First-principles data

Calculations on the neutral V_Ag defect in silver gallium telluride (space group P-4m2, No. 115) with r2SCAN+rVV10 yield a change in net magnetic moment per vacancy of 0.00 Bohr magnetons.
With r2SCAN+rVV10, we obtain for a neutral Bi vacancy in BiCoS (space group P213) a change in net magnetic moment per vacancy of 1.67 Bohr magnetons.
Calculations on the neutral V_Se defect in LiSbSe2 (space group I4_1/amd, No. 141) with r2SCAN+rVV10 yield a change in net magnetic moment per vacancy of 0.00 Bohr magnetons.
With DFT-r2SCAN, we obtain for the neutral V_S defect in shandite-type Ni3Sn2S2 (space group R-3m, No. 166) a change in net magnetic moment per vacancy of 0.00 Bohr magnetons.
Calculations on the neutral V_Fe defect in Fe5Si (space group P-3m1, No. 164) with DFT-r2SCAN yield a change in net magnetic moment per vacancy of -1.87 Bohr magnetons.
Calculations on the neutral V_Y defect in Y3Ag4Zn4 (space group Immm, No. 71) with DFT-r2SCAN yield a change in net magnetic moment per vacancy of 0.00 Bohr magnetons.
With DFT-r2SCAN, we obtain for the neutral Vac_Al defect in V12Al3C8 (space group P6_3/mcm, No. 193) a change in net magnetic moment per vacancy of 0.00 Bohr magnetons.
With DFT-r2SCAN, we obtain for the neutral V_Zn defect in ordered Cd0.25Zn0.75S (space group P-43m, No. 215) a change in net magnetic moment per vacancy of 1.54 Bohr magnetons.
With DFT-r2SCAN, we obtain for the neutral V_Ni defect in Y3Ni6Ge5 (space group Immm, No. 71) a change in net magnetic moment per vacancy of 0.00 Bohr magnetons.
Calculations on the neutral V_S defect in Pb2ZrS4 (space group Pbam, No. 55) with r2SCAN+rVV10 yield a change in net magnetic moment per vacancy of 0.00 Bohr magnetons.
With DFT-r2SCAN, we obtain for a neutral La vacancy in LaRhSn (space group P-62m) a change in net magnetic moment per vacancy of 0.00 Bohr magnetons.
With DFT-r2SCAN, we obtain for the neutral V_O defect in inverse spinel magnesium indium oxide (space group P4_122, No. 91) a change in net magnetic moment per vacancy of 0.00 Bohr magnetons.
With DFT-r2SCAN, we obtain for the neutral V_Ir defect in La4IrAg (space group F-43m, No. 216) a change in net magnetic moment per vacancy of 0.00 Bohr magnetons.
Calculations on a neutral O vacancy in MgCdZn2O4 (space group I-42m) with DFT-r2SCAN yield a change in net magnetic moment per vacancy of 0.00 Bohr magnetons.
Calculations on the neutral V_S defect in Ba2Zr3S8 (space group C2/m, No. 12) with DFT-r2SCAN yield a change in net magnetic moment per vacancy of 1.85 Bohr magnetons.
With r2SCAN+rVV10, we obtain for the neutral V_Se defect in Ag2HgGeSe2S2 (space group C2, No. 5) a change in net magnetic moment per vacancy of 0.00 Bohr magnetons.
Calculations on a neutral Nb vacancy in Nb12WO33 (space group C2) with DFT-r2SCAN yield a change in net magnetic moment per vacancy of 1 Bohr magnetons.
Calculations on the neutral V_C defect in Mo2AlC MAX phase with DFT-r2SCAN yield a change in net magnetic moment per vacancy of 0.00 Bohr magnetons.
Calculations on a neutral O vacancy in La4Ni3O10 (space group I4/mmm) with DFT-r2SCAN yield a change in net magnetic moment per vacancy of -0.22 Bohr magnetons.
Calculations on a neutral Se vacancy in MgCdZn2Se4 (space group I-4) with DFT-HSE06 yield a change in net magnetic moment per vacancy of 0.00 Bohr magnetons.
With DFT-r2SCAN, we obtain for the neutral V_O defect in PbAu3O6 (space group C2/m, No. 12) a change in net magnetic moment per vacancy of -1.92 Bohr magnetons.
Calculations on a neutral Mg vacancy in AgMg2AlSe4 (space group Pmn21) with r2SCAN+rVV10 yield a change in net magnetic moment per vacancy of 2 Bohr magnetons.
Calculations on the neutral V_Cu defect in Cu2HgSnTeS3 (space group Cm, No. 8) with DFT-r2SCAN yield a change in net magnetic moment per vacancy of 0.00 Bohr magnetons.
With DFT-r2SCAN, we obtain for a neutral Se vacancy in PdRh2Se4 (space group Fd-3m) a change in net magnetic moment per vacancy of 0.00 Bohr magnetons.
With DFT-r2SCAN, we obtain for the neutral V_Mn defect in MnPt5Si (space group P4/mmm, No. 123) a change in net magnetic moment per vacancy of -4.88 Bohr magnetons.
Calculations on a neutral O vacancy in La2(SO4)3 (space group R-3c) with DFT-r2SCAN yield a change in net magnetic moment per vacancy of 0.00 Bohr magnetons.
Calculations on a neutral Cd vacancy in NaCdSbS3 (space group C2/c) with DFT-r2SCAN yield a change in net magnetic moment per vacancy of 0.00 Bohr magnetons.
Calculations on the neutral V_O defect in BiGaO3 (space group R3c, No. 161) with r2SCAN+rVV10 yield a change in net magnetic moment per vacancy of 0.00 Bohr magnetons.
Calculations on the neutral V_Co defect in inverse Heusler Mn2CoSi with DFT-r2SCAN yield a change in net magnetic moment per vacancy of -3 Bohr magnetons.
Calculations on a neutral S vacancy in NaSbS2 (space group C2/m) with DFT-r2SCAN yield a change in net magnetic moment per vacancy of 0.00 Bohr magnetons.
Calculations on the neutral V_Pt defect in MoPt2Si3 (space group Pmc2_1, No. 26) with DFT-r2SCAN yield a change in net magnetic moment per vacancy of 0.00 Bohr magnetons.
With r2SCAN+rVV10, we obtain for the neutral V_S defect in LiNdS2 (space group P2_1/c, No. 14) (remark: 4f moments left out) a change in net magnetic moment per vacancy of 0.00 Bohr magnetons.